{"formula": "TiRuZn", "sg": "#107", "case": "neutral zinc on the ruthenium site (Zn_{Ru}), 27-atom cell, from the pure elements", "xc": "TM", "remark": "doubtful: it includes the strain energy of another functional's geometry", "defect formation energy [eV]": 1.48}
{"formula": "Bi3Sb3Se2Te7", "sg": "P1", "case": "neutral Bi vacancy (next to 1 Se and 5 Te), 30-atom cell, from the pure elements", "xc": "r2SCAN+D3(BJ)", "defect formation energy [eV]": 2.02}
{"formula": "Ti₅TaIr₂", "sg": "#115", "case": "neutral titanium vacancy (V_{Ti}) (site 2 of 2), 32-atom cell, from the pure elements", "xc": "PET-OMAD-S (machine-learned potential)", "defect formation energy [eV]": 2.49}
{"formula": "Ag₃SbF₁₂", "sg": "#2", "case": "neutral fluorine vacancy (V_{F}) (site 1 of 6), 32-atom cell, from the pure elements", "xc": "PBEsol", "defect formation energy [eV]": 1.68}
{"formula": "Hf₃S₂SeTe₃", "sg": "#8", "case": "neutral tellurium on the sulfur site (Te_{S}) (site 2 of 2), 27-atom cell, from the pure elements", "xc": "PET-OMAD-S (machine-learned potential)", "remark": "doubtful: it includes the strain energy of another functional's geometry", "defect formation energy [eV]": 1.07}
{"formula": "MgCoF₅", "sg": "#15", "case": "neutral magnesium vacancy (V_{Mg}), 28-atom cell, from the pure elements", "xc": "r2SCAN+rVV10", "remark": "not the ground state", "defect formation energy [eV]": 11.05}
{"formula": "La2Pt3Zn4In", "sg": "P-4m2", "case": "neutral Zn-on-Pt antisite (8-fold site), 30-atom cell, from the pure elements", "xc": "N12", "remark": "doubtful: it includes the strain energy of another functional's geometry", "defect formation energy [eV]": 0.85}
{"formula": "ScInAl", "sg": "#187", "case": "neutral indium on the scandium site (In_{Sc}), 36-atom cell, from the pure elements", "xc": "PET-OMat-S (machine-learned potential)", "defect formation energy [eV]": 1.76}
{"formula": "Y3TaPt12", "sg": "P4/mmm", "case": "neutral Pt vacancy (site 2 of 5), 32-atom cell, from the pure elements", "xc": "r2SCAN+D3(BJ)-ATM", "defect formation energy [eV]": 2.06}
{"formula": "Ta₂Te₂Se", "case": "neutral selenium vacancy (V_{Se}) in a sheet, 30-atom cell, from the pure elements", "xc": "MACE-MPA-0 (machine-learned potential)", "defect formation energy [eV]": 3.01}
{"formula": "FrNiBr3", "sg": "P63/mmc", "case": "neutral Fr interstitial, 30-atom cell, from the pure elements", "xc": "r2SCAN+rVV10", "remark": "doubtful: it includes the strain energy of another functional's geometry", "defect formation energy [eV]": 0.36}
{"formula": "Pt₃PdTe₈", "sg": "#12", "case": "neutral palladium on the tellurium site (Pd_{Te}) (site 3 of 3), 36-atom cell, from the pure elements", "xc": "PBEsol", "remark": "doubtful: the cell, or its vacuum, may be too small for this result", "defect formation energy [eV]": 0.98}